DFT results

Li4YNp3Se8 [#166] by DFT-r2SCAN → electron effective mass 0.47 electron masses
SrGd2Co2O7 [#4] by r2SCAN+U → electron effective mass 12.00 electron masses
Li4Y3NpSe8 [R-3m] by DFT-r2SCAN → electron effective mass 0.52 electron masses
BaAgInP2 [C2/m] by r2SCAN+rVV10 → electron effective mass 0.19 electron masses